First-principles data

[ωB97M-V//r²SCAN+rVV10] fluorinated α-Al2O3(0001), with 15.3 bridging F per nm², etch step *AlF3 + HCl(g) → *AlF3-Cl + H (on 1 O) (HCl splitting its H-Cl bond), 1.37 nm² supercell (remark: not checked against measurements; a surface atom is also pulled from its site; the reacting atom has left the lattice): E(product) − E(separated reactants) = 0.52 eV
[r²SCAN+rVV10] (001)-oriented TiO2/SnO2 superlattice in the rutile structure, 1 and 1 cation planes in turn, stress-free, space group Cmm2, the ideal rutile cell's axes a ≤ b (remark: not checked against measurements; undoped rutile TiO2 comes out much too soft): mean Ti polar displacement ⟨u_a⟩ = 0.000 Å, average Ti polar off-centering along b = 0.000 Å, average Ti polar off-centering along c = 0.113 Å
[r²SCAN] amorphous Ga2O3, Ga atom (bonded to 4 O; 2.64 Å from the defect) at interstitial H (charge -1; as a hydroxyl; nearest metals Ga at 2.5 Å, Ga at 2.6 Å, Ga at 2.6 Å, Ga at 2.7 Å and Ga at 3.0 Å) (remark: not checked against measurements; a learned potential made the glass; metals trap two of the electrons, and in HSE06 such forms are almost never as stable as charge +1; without the cell's charged background, about 0.2 eV higher per unit of positive charge; with the core hole its sign may differ): initial-state Ga 1s core-level binding energy shift relative to the Ga average in the defect-free film = -0.49 eV, ΔE_B(Ga 1s, initial state) with respect to the same site in the defect-free cell = -0.42 eV
[DD-PBE0 on HSE06 geometries] monoclinic HfO2, (C_O–Si_Hf) defect complex, charge +3, spin 1/2, on the O site with 3 Hf at a mean 2.08 Å, about C1 symmetry, nucleus: Hf with 7 O at 2.04 to 2.42 Å, 3.2 Å from the atom with the most spin (remark: the isotropic part lacks core polarization): ¹⁷⁷Hf isotropic hyperfine parameter a_iso = 42.3 MHz, ¹⁷⁷Hf dipolar HFC A_dip (A∥ = A_iso + 2A_dip) = 2.75 MHz
[scalar-relativistic LDA] isolated neutral N–Zr atom pair, state: lowest found, energy reference: free atoms (remark: not checked against measurements): interatomic potential energy U(r) at r = 0.45 Å = 797.9 eV, interatomic potential energy U(r) at r = 0.5 Å = 592.2 eV, interatomic potential energy U(r) at r = 0.6 Å = 341.1 eV, interatomic potential energy U(r) at r = 0.7 Å = 197.6 eV, interatomic potential energy U(r) at r = 0.8 Å = 112.6 eV, interatomic potential energy U(r) at r = 0.9 Å = 61.98 eV
[HSE06 on r²SCAN geometries] amorphous InGaZnO4 of low density (5.24 g/cm³), O atom (bonded to 2 Ga and 1 Zn; 3.39 Å from the defect) at interstitial H (charge +1; as a hydroxyl; nearest metals Ga at 2.4 Å, Ga at 2.5 Å, Zn at 2.9 Å, Zn at 3.1 Å and Ga at 3.2 Å) (remark: such values missed their lab check; a learned potential made the glass): ¹⁷O quadrupolar coupling constant C_Q = 4.44 MHz
[HSE06] AlSb (F-43m, no. 216), La_Al center: stable dopant charge state q (the only one) = 0.00 e
[optB88-vdW//rev-vdW-DF2] NbAl3(211) surface (I4/mmm, no. 139), outer planes as cut: Al/Al/Al/Nb at depths of 0.0/0.4/0.8/1.3 Å, axes: 3.8 × 3.8 × 8.6 Å (remark: not checked against measurements): surface formation energy (at mid-range chemical potentials) = 1.75 J m-2
[ωB97M-V//ωB97X-D3(BJ)] gaseous ScH2⁻, singlet, anion of: scandium dihydride (remark: spin-contaminated): triplet energy relative to the singlet (without ZPE) = 0.18 eV
[r²SCAN] a-InGaZnO (In:Ga:Zn = 3:2:1), O atom (bonded to 3 In; to 4 In without the defect; 2.91 Å from the defect) at interstitial H (charge -1; as a hydroxyl; nearest metals Ga at 2.3 Å, Zn at 2.5 Å, Ga at 2.6 Å, In at 2.8 Å and In at 2.8 Å) (remark: not checked against measurements; a learned potential made the glass; metals trap two of the electrons, and in HSE06 such forms are almost never as stable as charge +1; includes a lasting rearrangement of the glass; without the cell's charged background, about 0.2 eV higher per unit of positive charge; with the core hole its sign may differ): initial-state O 1s core-level binding energy shift relative to the O average in the defect-free film = -0.48 eV, ΔE_B(O 1s, initial state) with respect to the same site in the defect-free cell = -0.34 eV
[rev-vdW-DF2] aminobenzene on an otherwise adsorbate-free Cu(100) facet, adsorbed without dissociation, 0.99/nm²: minimum N-Cu distance between adsorbate N and surface Cu = 2.21 Å
[PBEsol] perovskite polymorph of CaHfO3, Pnma structure fully optimized at 0 GPa, pseudocubic axes chosen so that a ≤ b ≤ c (remark: not checked against measurements): average bond angle at the anions bridging octahedra = 145.7 °, largest departure of a unit-cell angle from 90° = 1.9 °
[rev-vdW-DF2//r²SCAN+rVV10] clean (0001) surface of ruthenium, tetrakis(dimethylamido)hafnium adsorbed on a full inhibitor layer of ethanethiol (bound by EtSH → C2H5S* + ½ H2; 6.3 per nm²), less one molecule per cell,, surface cell area 1.57 nm² (remark: not checked against measurements): adsorption energy for molecular (undissociated) adsorption, negative if favorable = -0.55 eV
[RPBE//r²SCAN+rVV10] adsorbate-free MgO(100), reaction Mg* + In(CH3)3(g) → [1 In in Mg's place, with 1 CH3 adsorbed]* + Mg(CH3)2(g) at a top Mg atom (originally bonded to 5 O), 1.41 nm² supercell (remark: not checked against measurements): ΔE of the conversion reaction = 2.50 eV
[DD-PBE0] interstitial oxygen in amorphous indium gallium zinc oxide (In:Ga:Zn = 2:3:1), at a site where it rests at charge 0 as a peroxide ion, with O bonded to Ga at 1.94 Å, In at 2.25 Å, Ga at 2.29 Å, and O bonded to In at 2.21 Å, In at 2.35 Å (remark: a learned potential made the glass; not checked against measurements, and a related check on crystals missed; a single hole may be bound too weakly; one site in one model; a lower form of another sort isn't counted): effective Hubbard correlation energy U of the defect = -1.15 eV
[r²SCAN+rVV10] 6-atom Ni cluster on a single sheet of h-BN, lowest-energy structure found, unreacted with the surface (remark: this method missed its lab check): binding energy per atom relative to isolated adatoms (positive = bound) = 2.03 eV, detachment energy of one atom to an isolated adatom = 2.68 eV, E/atom above the bulk metal = 2.17 eV, energy released per atom on forming the adsorbed cluster from free gas-phase atoms (positive if exothermic) = 2.68 eV, splitting energy into 4-atom + 2-atom adsorbed clusters = 3.20 eV, splitting energy into 3-atom + 3-atom adsorbed clusters = 3.28 eV